Q: What does RPBE give for S substitution for Ti at the (131) TB of C54 TiSi$_{2}$ (1 solute atom per 0.73 nm², axes chosen with a < b < c) (remark: not checked against measurements; the solute relaxes over 1 Å off that site)?
A: The segregation energy at the most stable site, relative to a substitutional site in bulk TiSi$_{2}$ (negative = favorable segregation) is -0.80 eV.